cesium zinc iron chloride CsZnFe2Cl8 (space group C2/m, no. 12)
functional: r²SCAN+U+rVV10
mean Bader atomic volume of cesium: 38.3 Å3
mean Bader atomic volume of zinc: 10.3 Å3
mean Bader atomic volume of iron: 12.2 Å3
mean Bader atomic volume of chlorine: 30.6 Å3

TiPdCuSn intermetallic (space group F-43m, no. 216)
functional: DFT-r2SCAN
mean Bader atomic volume of titanium: 10.7 Å3
mean Bader atomic volume of palladium: 19.3 Å3
mean Bader atomic volume of copper: 14.6 Å3
mean Bader atomic volume of tin: 18.8 Å3

calcium platinum germanide Ca4Pt3Ge (space group Pmm2, no. 25)
functional: DFT-r2SCAN
density of states at the Fermi energy: 0.47 per eV per atom

La3IrNSe (space group P21/m)
functional: r²SCAN+rVV10
44 component of the elastic stiffness tensor in Voigt notation: 21.4 GPa
55 component of the elastic stiffness tensor in Voigt notation: 19.5 GPa
66 component of the elastic stiffness tensor in Voigt notation: 33.0 GPa
15 component of the elastic stiffness tensor in Voigt notation: 2.1 GPa
25 component of the elastic stiffness tensor in Voigt notation: 1.7 GPa
35 component of the elastic stiffness tensor in Voigt notation: 0.6 GPa

Sr2PdAu3Zn4 intermetallic (space group P-4m2, no. 115)
functional: DFT-r2SCAN
abs(CQ) for Pd: 103 MHz
highest pure quadrupole resonance frequency of palladium: 30.9 MHz

ordered Ba0.25Sr0.75Mg2 (space group R3m, no. 160)
functional: DFT-r2SCAN
product of resistivity and electron mean free path along the least favourable axis: 20.7 ×10⁻¹⁶ Ω m²

potassium copper selenide KCuSe (space group P6_3/mmc, no. 194)
functional: r²SCAN shifted to the HSE06 gap
long-wavelength limit of the optical refractive index n∞: 2.40
electronic dielectric constant: 5.78
refractive index at a wavelength of 589 nm: 2.52
optical anisotropy Δn in the long-wavelength limit: 0.553
birefringence (λ = 589 nm): 0.611
direct absorption onset at α = 1 μm⁻¹: 1.35 eV

potassium magnesium protactinium selenide K2MgPa2Se6 (space group C2/m, no. 12)
functional: DFT-HSE06
calculated band-gap energy: 2.19 eV

lanthanum yttrium selenide LaYSe3 (space group Pmmn, no. 59)
functional: r²SCAN+rVV10
mean Bader charge on lanthanum atoms: 1.86 e
mean Bader charge on yttrium atoms: 1.94 e
mean Bader charge on selenium atoms: -1.27 e

Li3CuNb4O12 (space group P1)
functional: DFT-r2SCAN
average electron effective mass: 2.30 mₑ

iron ruthenium oxide FeRuO4 (space group P2_1/c, no. 14)
functional: r²SCAN+U
11 component of the elastic stiffness tensor in Voigt notation: 318 GPa
12 component of the elastic stiffness tensor in Voigt notation: 172 GPa
13 component of the elastic stiffness tensor in Voigt notation: 139 GPa
22 component of the elastic stiffness tensor in Voigt notation: 255 GPa
23 component of the elastic stiffness tensor in Voigt notation: 172 GPa
33 component of the elastic stiffness tensor in Voigt notation: 389 GPa

CaLa3Rh4O12 (space group Pm)
functional: DFT-r2SCAN
per-atom electron population of the occupied La(5d) states: 1.1
La 5d-band center vs. EF (occupied states): -4.17 eV
per-atom electron population of the occupied La(4f) states: 0.2
La 4f-band center vs. EF (occupied states): -2.86 eV
per-atom electron population of the occupied Rh(4d) states: 7.2
Rh 4d-band center vs. EF (occupied states): -2.82 eV

lanthanum chromite (LaCrO3) (space group Imma, no. 74)
functional: r²SCAN+U
conduction-band density-of-states effective mass: 2.1 mₑ
effective DOS Nc (T = 300 K): 7.8e+19 cm⁻³
E(next same-spin CB) − E(lowest CB): 0.10 eV
mh*: 4.4 mₑ
valence band DOS mass: 6.0 mₑ
valence band effective density of states Nv at room temperature: 3.7e+20 cm⁻³

barium palladium silicide BaPdSi2 (space group Cmcm, no. 63)
functional: DFT-r2SCAN
nearest-neighbour Pd–Si distance: 2.43 Å
distance between nearest silicon atoms: 2.48 Å
nearest-neighbour Ba–Si distance: 3.32 Å

Cu2RhSe2S (space group C2/m, no. 12)
functional: DFT-r2SCAN
mean Bader atomic volume of copper: 13.2 Å3
mean Bader atomic volume of rhodium: 14.9 Å3
mean Bader atomic volume of selenium: 23.3 Å3
mean Bader atomic volume of sulfur: 22.0 Å3

Y3MgIr8 intermetallic (space group R3m, no. 160)
functional: DFT-r2SCAN
distance between nearest iridium atoms: 2.63 Å
nearest-neighbour Y–Ir distance: 3.03 Å
nearest-neighbour Mg–Ir distance: 3.05 Å

C16H13FO3S (space group P-1, no. 2)
functional: r²SCAN+rVV10 shifted to the HSE06 gap
long-wavelength limit of the optical refractive index n∞: 1.78
electronic dielectric constant: 3.18
refractive index at a wavelength of 589 nm: 1.83
optical anisotropy Δn in the long-wavelength limit: 0.252
birefringence (λ = 589 nm): 0.288
Abbe number: 21

ordered Sc2CTe0.5Se0.5 (space group P-6m2, no. 187)
functional: DFT-r2SCAN
mean Bader atomic volume of scandium: 10.3 Å3
mean Bader atomic volume of carbon: 19.3 Å3
mean Bader atomic volume of tellurium: 31.6 Å3
mean Bader atomic volume of selenium: 26.7 Å3

lutetium zirconium oxide Lu4Zr3O12 (space group P-1, no. 2)
functional: DFT-r2SCAN
Eg (r2SCAN, no SOC): 4.57 eV

potassium lithium oxide KLiO (space group Cmce, no. 64)
functional: DFT-r2SCAN
conduction-band density-of-states effective mass: 0.48 mₑ
effective DOS Nc (T = 300 K): 8.3e+18 cm⁻³
splitting between the lowest and second-lowest conduction bands: 1.20 eV
mh*: 3.9 mₑ
valence band DOS mass: 15 mₑ
valence band effective density of states Nv at room temperature: 1.5e+21 cm⁻³

uranyl chloride (UO2Cl2) (space group Pnma, no. 62)
functional: DFT-r2SCAN
mean Bader atomic volume of uranium: 15.6 Å3
mean Bader atomic volume of oxygen: 16.7 Å3
mean Bader atomic volume of chlorine: 29.1 Å3

PrNdCu2O2S2 (space group P4mm, no. 99)
functional: DFT-r2SCAN
conduction-band density-of-states effective mass: 0.40 mₑ
effective DOS Nc (T = 300 K): 6.3e+18 cm⁻³
splitting between the lowest and second-lowest conduction bands: 0.21 eV
mh*: 1.3 mₑ
valence band DOS mass: 2.8 mₑ
valence band effective density of states Nv at room temperature: 1.2e+20 cm⁻³

Sc4PSeS2 (space group P2/m, no. 10)
functional: DFT-r2SCAN
enthalpy of formation: -1.97 eV/atom

Sc3NiRh2 (space group P4/mmm)
functional: DFT-r2SCAN
unscreened Drude plasma frequency ħω_p: 4.85 eV
smallest principal Drude plasma energy ħω_p: 4.24 eV
lowest plasmon energy ħω_pl: 11.65 eV
−ε′/ε″ (633 nm): 0.49
absorptance averaged over the solar spectrum in the opaque limit: 41 %
visible light transmittance of a 10 nm film: 49 %